Simulation summary

| formula | symmetry | case | functional | remark | result | expt. |
|---|---|---|---|---|---|---|
| Ba2Rh | #164 | (11-20) facet, slab thickness = 11.1 Å | DFT-HSE06 | - | near-Fermi-level density of states (DOS, window half-width ≈ 0.2 eV) 0.662 states/eV per atom | - |
| Nb8V2Mo | C2/m | (100) surface, 15.1 Å film | r2SCAN+D3(BJ) | - | surface formation energy 3.21 J m⁻² | - |
| Sr4SnP | #123 | (101) facet, slab thickness = 13.1 Å | DFT-PBEsol | - | surface formation energy 0.45 J m⁻² | - |
| MoMnFeGa | #216 | - | DFT-PBEsol | - | softest optical mode frequency at q = 0 (negative if unstable) 166.6 cm-1 | - |
| Ti5TaCo6 | #65 | (010) facet, slab thickness = 18.8 Å | r2SCAN+rVV10 | doubtful | total magnetic moment per atom 0.39 μB per atom | - |
| Ta3TeI7 | P63mc | sheet, 1 layer | rVV10 | - | computed direct band gap 0.638 eV | - |
| Ti4RuAg | #123 | - | r2SCAN+D3(BJ)-ATM | - | volume per atom 16.0 Å³ per atom | - |
| In2Al2BAs5 | #8 | - | DFT-HSE06 | - | volume per atom 22.7 Å³ per atom | - |
| NbMoO4 | #119 | (100) facet, slab thickness = 7.9 Å | DFT-r2SCAN | - | vacuum work function 3.80 eV | - |
| ordered PbS0.5Se0.5 | - | free-standing 2D crystal | DFT-PBEsol | - | harmonic average of the effective mass of holes over crystal directions 0.157 m_e | - |
| Sc6Al2CN | #225 | neutral aluminum vacancy (VAl), 40-atom host supercell | DFT-r2SCAN | - | near-Fermi-level density of states (DOS, window half-width ≈ 0.4 eV) 0.553 states/eV per atom | - |
| TlSO2F | #11 | - | HSE06+BSE | - | binding energy of the lowest Q = 0 exciton 1.427 eV; spectral position of the lowest-energy bright exciton 3.745 eV; refractive index at λ = 589 nm from the Bethe–Salpeter equation 1.904 | - |
| polar orthorhombic hafnia | #29 | - | DD-r2SCANH | - | computed max. energy gap near E_F 6.877 eV; computed electronic gap between occupied and empty levels 6.877 eV | HfO2 (phase not stated): band gap 5.6 eV |
| SrTl3 | Pm-3m | (111) surface, 16.9 Å film | optB88-vdW | doubtful: it includes the strain energy of another functional's geometry | surface formation energy 0.54 J m⁻² | - |
| Sc2CoGa | #225 | - | DFT-r2SCAN | not the ground state; doubtful | maximum local spin moment 1.604 μ_B | - |
| RhPt2Zn | #166 | (10-10) facet, slab thickness = 7.9 Å | r2SCAN+D3(BJ) | - | near-Fermi-level density of states (DOS, window half-width ≈ 0.2 eV) 0.925 states/eV per atom; maximum local spin moment 1.147 μ_B | - |
| La6AlCrO2 | Fm-3m | - | WC | doubtful: it includes the strain energy of another functional's geometry | formation energy from the elements -1.18 eV atom⁻¹ | - |
| VSn4Se10 | #12 | - | PBEsol+DMFT | - | computed E_g 0.00 eV | - |
| Zr4PtGa | I422 | - | DFT-PBEsol | - | near-Fermi-level density of states (DOS, window half-width ≈ 0.2 eV) 1.026 states/eV per atom; polycrystalline shear modulus in the Voigt-Reuss-Hill approximation 27.10 GPa; isotropic Young's modulus in the Voigt–Reuss–Hill (VRH) scheme 76.10 GPa; c11 180.2 GPa; c12 111.5 GPa; c13 111.6 GPa | - |
| Ir7Rh | Fm-3m | Au substituting for Ir (next to 10 Ir and 2 Rh), 1 in 28 | MACE-MPA-0 (machine-learned potential) | - | substitutional energy 1.26 eV | - |
| CaHf2Ir2 | #69 | - | DFT-r2SCAN | - | near-Fermi-level density of states (DOS, window half-width ≈ 0.4 eV) 0.587 states/eV per atom | - |
| ordered Ga0.5Al0.5P | #12 | (100) facet, slab thickness = 19.3 Å | TASK | - | ionization potential 4.78 eV | - |
| SrAgIn | #157 | - | DFT-HSE06 | - | near-Fermi-level density of states (DOS, window half-width ≈ 0.4 eV) 0.504 states/eV per atom | - |
| Hg2NbF6 | #162 | (10-10) facet, slab thickness = 4.3 Å | DFT-HSE06 | - | vacuum work function 6.00 eV | - |
| Ca3Y | #129 | neutral calcium vacancy (VCa) (site 1 of 3), 32-atom supercell, Ca-rich conditions | DFT-HSE06 | doubtful: it includes the strain energy of another functional's geometry | formation energy 1.23 eV | - |
| LaFeO3 | Pnma | As substituting for O (5-fold site), 1 in 24 | DFT-HSE06 | - | total magnetization of the cell 31 μ_B; maximum local spin moment 4.117 μ_B | - |
| ordered K1.75Na0.25O | #44 | - | MACE-MPA-0 (machine-learned potential) | - | volume per atom 25.4 Å³ per atom | - |
| Pb2HfNbO6 | Fm-3m | - | DFT-r2SCAN | - | volume per atom 13.7 Å³ per atom | - |
| aluminium vanadate | #12 | (001) facet, slab thickness = 12.1 Å | DFT-r2SCAN | - | average nearest-neighbor distance 1.765 Å; distance between the top and bottom atomic planes of the slab 10.46 Å; shortest interatomic contact 1.651 Å | - |
| K2PtI2Br2 | #65 | - | TPSS | doubtful: it includes the strain energy of another functional's geometry | enthalpy of mixing ΔH_mix from the P4/mmm end members K2PtBr4 and K2PtI4 3.813 meV atom⁻¹ | - |
| Sc3FeAg2 | #65 | - | DFT (LDA) | doubtful: it includes the strain energy of another functional's geometry | formation energy from the elements -0.25 eV atom⁻¹ | - |
| Cu2GaBSe2S2 | #40 | - | DFT-PBEsol | - | formation energy from the elements -0.35 eV atom⁻¹ | - |